First-principles data

| Crystal | Space group | Theory | Remark | top zone-centre optical mode [1/cm] |
|---|---|---|---|---|
| Co$_2$Pt$_2$NiAl | C2/m | EAM (force field) | without LO-TO splitting | 307 |